r2SCAN+rVV10 gives Cd substituting for Al in cubic ordered AlSb0.75As0.25 (space group P-43m, cubic) (chemically ordered alloy) (remark: this charge state isn't settled) a nearest-neighbor Cd-As distance (charge state 0) of 2.60 Å and a Δr(Cd) from the lattice site, q = 0 of 0.14 Å.